Relaxed structures from a DFT study of N on O's site in Y2O3 (Ia-3)

They can include metastable forms, forms that only their symmetry keeps from distorting, and reference structures, such as a clean host or a free molecule. Many lattices were held, and may come from another functional. Learned potentials proposed many of the starting structures, and made any amorphous part.

A supercell with the defect (1 N, 47 O and 32 Y atoms, charge +4, net moment 1 μB), relaxed in r2SCAN:
80
Lattice="0 10.6089 0 0 0 -10.6089 -10.6089 0 0" pbc="T T T"
Y -5.333 0.037 -10.603
Y -10.483 0.227 -10.56
Y -2.676 2.316 -10.608
Y -5.311 5.24 -10.597
Y -2.865 7.556 -10.566
Y -10.561 5.212 -10.504
Y -7.835 8.215 -10.502
O -6.818 1.371 -9.553
O -3.786 3.928 -9.549
O -9.074 6.622 -9.519
O -1.086 1.365 -9.182
O -9.58 3.752 -9.232
O -4.329 6.781 -9.212
O -6.332 9.111 -9.208
O -9.276 9.549 -9.153
O -3.941 1.05 -9.116
O -6.679 4.242 -9.117
O -1.406 6.518 -9.139
Y -5.311 2.654 -8.277
Y -10.491 7.883 -8.22
Y -7.607 0.007 -7.934
Y -8.244 5.262 -7.918
Y -2.998 5.309 -7.931
Y -2.431 0.176 -7.749
Y -10.598 2.655 -7.59
Y -5.326 7.955 -7.57
O -1.112 9.176 -6.873
O -9.233 1.05 -6.817
O -1.364 4.273 -6.824
O -6.682 6.34 -6.775
O -3.961 9.575 -6.753
O -6.34 1.481 -6.671
O -4.257 3.818 -6.676
O -9.55 6.798 -6.643
O -9.119 3.913 -6.357
O -1.491 1.422 -6.289
O -3.813 6.684 -6.338
O -6.812 9.23 -6.328
Y -10.578 0.043 -5.336
Y -7.931 2.337 -5.324
Y -2.682 3.01 -5.297
Y -10.596 5.247 -5.316
Y -5.313 5.297 -5.302
Y -7.894 7.595 -5.289
Y -2.695 8.306 -5.327
Y -5.317 10.607 -5.273
O -3.799 1.374 -4.253
O -6.795 3.929 -4.251
O -1.506 6.667 -4.218
O -9.089 9.246 -4.222
O -9.549 1.51 -3.947
O -1.065 3.805 -3.931
O -6.325 6.795 -3.897
O -4.238 9.12 -3.88
O -1.361 9.571 -3.908
O -6.673 1.06 -3.798
O -3.936 4.258 -3.793
O -9.222 6.325 -3.841
Y -10.592 7.945 -3.285
Y -5.297 2.648 -2.986
Y -2.959 0.011 -2.654
Y -8.216 0.076 -2.737
Y -2.377 5.225 -2.725
Y -7.607 5.293 -2.644
Y -10.6 2.688 -2.344
Y -5.32 7.962 -2.311
O -1.317 1.058 -1.455
O -9.246 4.27 -1.458
O -3.833 6.376 -1.456
O -6.787 9.519 -1.469
O -4.235 1.49 -1.377
O -6.344 3.794 -1.375
O -0.782 7.203 -1.199
O -9.854 8.823 -1.221
O -9.066 1.345 -1.075
O -1.497 4.022 -1.043
O -6.748 6.659 -1.025
O -3.772 9.261 -0.942
N -0.35 8.335 -0.569
Y -7.913 2.996 0.001

A supercell with the defect (1 N, 47 O and 32 Y atoms, charge +4, net moment 1 μB), relaxed in HSE06:
80
Lattice="0 10.6089 0 0 0 -10.6089 -10.6089 0 0" pbc="T T T"
Y -5.33 0.034 -10.597
Y -10.482 0.227 -10.563
Y -2.678 2.311 -10.605
Y -7.91 2.995 -10.606
Y -5.315 5.238 -10.595
Y -2.872 7.542 -10.573
Y -10.552 5.208 -10.503
Y -7.83 8.218 -10.5
O -6.811 1.371 -9.551
O -3.789 3.927 -9.548
O -9.07 6.621 -9.514
O -1.082 1.352 -9.183
O -9.578 3.753 -9.231
O -4.325 6.778 -9.213
O -6.337 9.112 -9.206
O -9.274 9.548 -9.158
O -3.936 1.051 -9.114
O -6.679 4.239 -9.116
O -1.405 6.522 -9.144
Y -5.31 2.654 -8.278
Y -10.487 7.88 -8.223
Y -7.606 0.01 -7.932
Y -8.244 5.263 -7.916
Y -3.002 5.308 -7.929
Y -2.426 0.178 -7.743
Y -10.596 2.657 -7.588
Y -5.326 7.956 -7.568
O -1.11 9.181 -6.882
O -9.232 1.054 -6.812
O -1.366 4.27 -6.822
O -6.683 6.345 -6.77
O -6.345 1.483 -6.671
O -4.255 3.821 -6.675
O -3.958 9.576 -6.75
O -9.551 6.795 -6.646
O -9.123 3.916 -6.359
O -1.49 1.425 -6.293
O -3.819 6.686 -6.341
O -6.809 9.231 -6.33
Y -10.578 0.049 -5.334
Y -5.318 0 -5.275
Y -7.931 2.34 -5.324
Y -2.683 3.01 -5.298
Y -10.597 5.248 -5.318
Y -5.314 5.299 -5.301
Y -7.896 7.595 -5.291
Y -2.699 8.31 -5.328
O -3.804 1.374 -4.251
O -6.792 3.931 -4.247
O -1.506 6.666 -4.215
O -9.095 9.25 -4.219
O -9.546 1.511 -3.945
O -1.066 3.806 -3.931
O -6.332 6.795 -3.897
O -4.242 9.123 -3.881
O -1.365 9.57 -3.919
O -6.673 1.064 -3.801
O -3.935 4.253 -3.797
O -9.224 6.33 -3.846
Y -10.596 7.947 -3.293
Y -5.298 2.649 -2.986
Y -2.966 0.01 -2.654
Y -8.213 0.084 -2.743
Y -2.378 5.214 -2.731
Y -7.606 5.295 -2.644
Y -10.602 2.689 -2.34
Y -5.324 7.962 -2.31
O -1.32 1.059 -1.451
O -9.244 4.266 -1.453
O -3.833 6.368 -1.459
O -6.792 9.519 -1.467
O -4.235 1.485 -1.374
O -6.347 3.796 -1.373
O -0.78 7.217 -1.195
O -9.865 8.81 -1.217
O -9.069 1.343 -1.074
O -1.49 4.02 -1.045
O -6.743 6.661 -1.025
O -3.776 9.252 -0.944
N -0.347 8.332 -0.574

A supercell with the defect (1 N, 47 O and 32 Y atoms, charge +4, net moment 1 μB), relaxed in PBEsol:
80
Lattice="0 10.6089 0 0 0 -10.6089 -10.6089 0 0" pbc="T T T"
Y -5.33 0.036 -10.601
Y -10.486 0.223 -10.563
Y -2.677 2.308 -10.606
Y -7.911 2.998 -10.607
Y -5.316 5.238 -10.596
Y -2.874 7.547 -10.572
Y -10.556 5.208 -10.502
Y -7.829 8.222 -10.497
O -6.806 1.373 -9.552
O -3.795 3.925 -9.548
O -9.072 6.619 -9.514
O -1.084 1.36 -9.181
O -9.575 3.759 -9.228
O -4.328 6.774 -9.211
O -6.333 9.118 -9.205
O -9.269 9.548 -9.152
O -3.935 1.053 -9.121
O -6.682 4.237 -9.122
O -1.408 6.512 -9.146
Y -5.31 2.653 -8.283
Y -10.491 7.88 -8.233
Y -7.603 0.01 -7.932
Y -8.249 5.263 -7.917
Y -3.004 5.307 -7.932
Y -2.422 0.18 -7.742
Y -10.596 2.657 -7.585
Y -5.325 7.956 -7.565
O -1.112 9.181 -6.874
O -9.23 1.057 -6.807
O -1.37 4.266 -6.815
O -6.684 6.345 -6.769
O -6.346 1.48 -6.673
O -4.255 3.824 -6.678
O -9.548 6.79 -6.653
O -3.958 9.576 -6.75
O -9.128 3.915 -6.358
O -1.484 1.424 -6.289
O -3.821 6.687 -6.343
O -6.805 9.23 -6.331
Y -10.575 0.044 -5.332
Y -5.317 0 -5.278
Y -7.932 2.337 -5.325
Y -2.682 3.013 -5.3
Y -10.599 5.251 -5.318
Y -5.315 5.299 -5.304
Y -7.898 7.592 -5.292
Y -2.697 8.312 -5.328
O -3.81 1.376 -4.252
O -6.786 3.929 -4.247
O -1.503 6.666 -4.211
O -9.096 9.248 -4.215
O -9.545 1.506 -3.945
O -1.068 3.809 -3.931
O -9.222 6.331 -3.851
O -6.333 6.79 -3.898
O -4.239 9.127 -3.885
O -1.365 9.568 -3.915
O -6.676 1.067 -3.807
O -3.934 4.253 -3.802
Y -10.595 7.947 -3.281
Y -5.298 2.649 -2.991
Y -2.969 0.01 -2.658
Y -8.214 0.083 -2.742
Y -2.378 5.215 -2.731
Y -7.603 5.294 -2.645
Y -10.603 2.689 -2.338
Y -5.325 7.963 -2.309
O -1.321 1.061 -1.452
O -9.243 4.265 -1.453
O -3.838 6.37 -1.456
O -6.788 9.518 -1.464
O -4.232 1.483 -1.378
O -6.349 3.8 -1.377
O -0.786 7.217 -1.189
O -9.849 8.819 -1.212
O -9.073 1.345 -1.076
O -1.49 4.019 -1.048
O -6.745 6.662 -1.028
O -3.789 9.25 -0.958
N -0.326 8.323 -0.539

A supercell with the defect (1 N, 47 O and 32 Y atoms, charge +4, net moment 1 μB), relaxed in RPBE:
80
Lattice="0 10.6089 0 0 0 -10.6089 -10.6089 0 0" pbc="T T T"
Y -5.333 0.041 -10.606
Y -10.481 0.227 -10.559
Y -7.911 2.996 -10.608
Y -5.309 5.238 -10.597
Y -2.869 7.564 -10.557
Y -10.563 5.207 -10.499
Y -7.83 8.214 -10.499
O -6.822 1.37 -9.557
O -3.777 3.931 -9.552
O -9.063 6.614 -9.519
O -1.083 1.364 -9.186
O -9.587 3.739 -9.237
O -4.337 6.786 -9.211
O -6.327 9.108 -9.21
O -3.94 1.043 -9.115
O -6.675 4.245 -9.111
O -1.408 6.519 -9.13
O -9.277 9.554 -9.142
Y -5.308 2.652 -8.277
Y -10.491 7.884 -8.222
Y -7.608 0.008 -7.933
Y -8.244 5.261 -7.916
Y -2.997 5.309 -7.93
Y -2.425 0.168 -7.756
Y -10.601 2.653 -7.591
Y -5.328 7.956 -7.569
O -1.113 9.167 -6.876
O -9.236 1.046 -6.823
O -1.363 4.275 -6.831
O -6.682 6.337 -6.779
O -3.965 9.578 -6.766
O -6.337 1.49 -6.668
O -4.261 3.811 -6.672
O -9.557 6.804 -6.638
O -9.118 3.914 -6.354
O -1.5 1.416 -6.288
O -3.81 6.681 -6.333
O -6.82 9.234 -6.322
Y -10.578 0.041 -5.337
Y -7.932 2.338 -5.323
Y -2.684 3.009 -5.296
Y -10.598 5.247 -5.317
Y -5.314 5.297 -5.301
Y -7.895 7.595 -5.288
Y -2.696 8.307 -5.33
Y -5.316 10.607 -5.274
O -3.796 1.372 -4.257
O -6.802 3.932 -4.253
O -1.513 6.667 -4.222
O -9.087 9.246 -4.227
O -9.555 1.513 -3.949
O -1.063 3.801 -3.932
O -6.321 6.803 -3.898
O -4.241 9.115 -3.883
O -1.361 9.578 -3.905
O -6.672 1.055 -3.791
O -3.938 4.265 -3.783
O -9.225 6.319 -3.833
Y -10.595 7.945 -3.288
Y -5.297 2.648 -2.986
Y -2.955 0.012 -2.654
Y -8.217 0.073 -2.738
Y -2.376 5.227 -2.722
Y -7.609 5.294 -2.642
Y -10.6 2.689 -2.344
Y -5.319 7.964 -2.311
O -1.312 1.054 -1.464
O -9.251 4.278 -1.463
O -3.832 6.381 -1.456
O -6.782 9.519 -1.476
O -4.237 1.499 -1.376
O -6.34 3.789 -1.373
O -0.79 7.202 -1.203
O -9.842 8.823 -1.228
O -9.057 1.341 -1.071
O -1.504 4.025 -1.036
O -6.754 6.656 -1.021
O -3.755 9.275 -0.934
N -0.347 8.338 -0.564
Y -2.674 2.315 0
